We ran HSE06 on r2SCAN geometries on an O atom (bonded to 2 In, 1 Ga and 1 Zn; 2.69 Å from the defect) at an O vacancy (charge 0; the missing O was bonded to 2 In, 1 Ga and 1 Zn; nearest metals Ga at 1.6 Å, In at 1.8 Å, Zn at 2.3 Å, In at 2.7 Å and In at 3.5 Å) in amorphous In-Ga-Zn oxide (In:Ga:Zn = 5:1:6) (remark: such values missed their lab check; a learned potential made the glass) and found that its quadrupole coupling C_Q of ¹⁷O is 4.02 MHz.
When an O atom (bonded to 2 In and 1 Ga; 3.33 Å from the defect) (the lower in coupling of 2 such) at an O vacancy holding two H (charge +2; as one H on metal and a hydroxyl; the missing O was bonded to 3 In and 1 Ga; nearest metals In at 2.1 Å, Ga at 2.1 Å, In at 2.4 Å, In at 2.6 Å and In at 3.3 Å) in amorphous In-Ga-O with In:Ga = 2:1 is calculated with HSE06 on r2SCAN geometries (remark: such values missed their lab check; a learned potential made the glass), the quadrupole coupling C_Q of ¹⁷O is 3.08 MHz.
When an O atom (bonded to 2 In and 1 Zn; 2.51 Å from the defect) at an O vacancy (charge +2; the missing O was bonded to 2 In and 2 Ga; nearest metals Ga at 2.3 Å, In at 2.3 Å, Ga at 2.6 Å, In at 2.6 Å and In at 3.4 Å) in amorphous phase of In-Ga-Zn-O with 4:2:3 cation stoichiometry is calculated with HSE06 on r2SCAN geometries (remark: such values missed their lab check; a learned potential made the glass), the quadrupole coupling C_Q of ¹⁷O is 6.87 MHz.
When an O atom (bonded to 1 In, 1 Ga and 1 Zn at 1.86 to 2.10 Å) in InGaZnO4 with an amorphous structure (pristine, quenched model 1) is calculated with HSE06 on r2SCAN geometries (remark: such values missed their lab check; a learned potential made the glass), the quadrupole coupling C_Q of ¹⁷O is 4.51 MHz.
When an O atom (bonded to 1 In and 2 Ga at 1.86 to 2.21 Å) in amorphous phase of In-Ga-Zn-O with 2:3:1 cation stoichiometry (pristine, quenched model 1) is calculated with LAK on r2SCAN geometries (remark: such values missed their lab check; a learned potential made the glass), the quadrupole coupling C_Q of ¹⁷O is 4.69 MHz.
We ran LAK on r2SCAN geometries on an O atom (bonded to 2 Ga and 1 Zn; 3.08 Å from the defect) at an O vacancy holding one H (charge -1; as H on metal; the missing O was bonded to 1 In, 2 Ga and 1 Zn; nearest metals Ga at 1.7 Å, Ga at 1.7 Å, Zn at 1.9 Å, In at 2.6 Å and Ga at 3.2 Å) in amorphous phase of In-Ga-Zn-O with 1:3:6 cation stoichiometry (remark: such values missed their lab check; a learned potential made the glass; metals trap two of the electrons, and in HSE06 such forms are almost never as stable as charge +1) and found that its quadrupole coupling C_Q of ¹⁷O is 3.82 MHz.
We ran r²SCAN on an O atom (bonded to 1 In and 2 Ga at 1.84 to 2.15 Å) in amorphous phase of In-Ga-Zn-O with 2:2:1 cation stoichiometry (pristine, quenched model 1) (remark: such values missed their lab check; a learned potential made the glass) and found that its quadrupole coupling C_Q of ¹⁷O is 6.52 MHz and its field-gradient asymmetry η is 0.35.
We ran r²SCAN on an O atom (bonded to 1 In and 2 Ga at 1.84 to 2.24 Å) in amorphous phase of In-Ga-Zn-O with 1:3:2 cation stoichiometry (pristine, quenched model 2) (remark: such values missed their lab check; a learned potential made the glass) and found that its quadrupole coupling C_Q of ¹⁷O is 6.08 MHz and its field-gradient asymmetry η is 0.59.
We ran HSE06 on r2SCAN geometries on an O atom (bonded to 1 Ga and 2 Zn; 2.82 Å from the defect) at an O vacancy holding two H (charge 0; as two H on metals; the missing O was bonded to 2 In and 2 Zn; nearest metals Zn at 2.1 Å, Zn at 2.2 Å, In at 2.2 Å, In at 2.5 Å and Zn at 3.5 Å) in amorphous phase of In-Ga-Zn-O with 1:1:2 cation stoichiometry (remark: such values missed their lab check; a learned potential made the glass) and found that its quadrupole coupling C_Q of ¹⁷O is 4.68 MHz.
We ran LAK on r2SCAN geometries on an O atom (bonded to 2 In and 2 Zn; 3.10 Å from the defect) at interstitial H (charge -1; as H on metal; nearest metals In at 1.7 Å, Ga at 2.6 Å, Zn at 2.7 Å, Ga at 2.8 Å and Zn at 3.1 Å) in amorphous In-Ga-Zn oxide (In:Ga:Zn = 2:1:3) (remark: such values missed their lab check; a learned potential made the glass; usually not the lowest form at this charge; includes a lasting rearrangement of the glass) and found that its quadrupole coupling C_Q of ¹⁷O is 2.26 MHz.
When an O atom (neighbours Ga at 1.89 Å (which has 4 O), Zn at 2.00 Å (3 O), In at 2.20 Å (6 O), In at 2.41 Å (6 O); 2.61 Å from the defect) at an O vacancy holding one H (charge +1; as H on metal; the missing O was bonded to 3 In and 1 Zn; nearest metals Zn at 1.7 Å, In at 2.2 Å, In at 2.5 Å, In at 2.6 Å and In at 3.4 Å) in amorphous phase of In-Ga-Zn-O with 3:1:2 cation stoichiometry is calculated with LAK on r2SCAN geometries (remark: such values missed their lab check; a learned potential made the glass; includes a lasting rearrangement of the glass), the quadrupole coupling C_Q of ¹⁷O is 2.93 MHz and the field-gradient asymmetry η is 0.30.
We ran r2SCAN with semicore states on an O atom (bonded to 2 In, 1 Ga and 1 Zn at 1.87 to 2.22 Å) in amorphous phase of In-Ga-Zn-O with 2:1:2 cation stoichiometry (pristine, quenched model 2) (remark: such values missed their lab check; a learned potential made the glass) and found that its quadrupole coupling C_Q of ¹⁷O is -1.91 MHz.